EuCuSb [P6₃/mmc, hexagonal], neutral Sb self-interstitial, 24-site supercell by HSE06 -> spin polarization ratio near the Fermi energy 34.66 %, net spin magnetisation per cell 55.5 Bohr magnetons, largest on-site spin moment 6.941 Bohr magnetons
TlCdAsBr6 [P312], (11-20) surface, 6.9 Å film by LDA -> EA 4.18 eV